First-principles data

[r2SCAN] La3CuGeSe7 [P63]: formation energy = -1.6 eV per atom